{"formula": "missing O atom near the interface of a SiO2 film on Si(110)", "case": "3.5 Å into the amorphous SiO2 from interface 1, at a site bonded to 2 Si", "xc": "r2SCAN meta-GGA", "remark": "one site in one model; shallow levels aren't counted", "Fermi-level-independent charge state within the band gap of Si [e]": 0.00}
{"formula": "missing O atom near the interface of an Al2O3 film on Si(001)", "case": "5.4 Å into the amorphous Al2O3 from interface 1, the upper (001) face of Si against Al2O3, at a site bonded to 4 Al", "xc": "HISS", "remark": "one site in one model; shallow levels aren't counted; a lower structure may be missing", "Fermi-level-independent charge state within the band gap of Si [e]": 2}
{"formula": "Si dangling bond (backed by two N and one O) with added Cl near the interface of Si4O5N2 on Si(001)", "case": "4.1 Å into the amorphous Si4O5N2 from interface 1", "xc": "HISS", "remark": "one site in one model; shallow levels aren't counted; a lower structure may be missing", "Fermi-level-independent charge state within the band gap of Si [e]": 0.00}
{"formula": "a Si dangling bond (backed by two Si and one O) with added H near the interface of HfO2/nitrided SiO2 on Si(001)", "case": "0.4 Å into the Si from interface 1, the upper (001) face of Si against SiO2", "xc": "r2SCAN meta-GGA", "remark": "one site in one model; shallow levels aren't counted; a lower structure may be missing", "Fermi-level-independent charge state within the band gap of Si [e]": 0.00}
{"formula": "an N dangling bond (backed by two Si) near the interface of Si3N4 on Si(001)", "case": "1.4 Å into the amorphous Si3N4 from interface 2", "xc": "HISS", "remark": "one site in one model; shallow levels aren't counted", "Fermi-level-independent charge state within the band gap of Si [e]": -1}
{"formula": "near-interface N-Si2 dangling bond in the Si2N2O/Si(001) system", "case": "4.6 Å into the amorphous Si2N2O from interface 1", "xc": "TASK", "remark": "one site in one model; shallow levels aren't counted", "Fermi-level-independent charge state within the band gap of Si [e]": -1}
{"formula": "Si on Hf's site near the interface of HfO2 on Si(001)", "case": "4.1 Å into the amorphous HfO2 from interface 2, the lower (001) face of Si against HfO2, at a site bonded to 7 O", "xc": "TASK", "remark": "one site in one model; shallow levels aren't counted", "Fermi-level-independent charge state within the band gap of Si [e]": 0.00}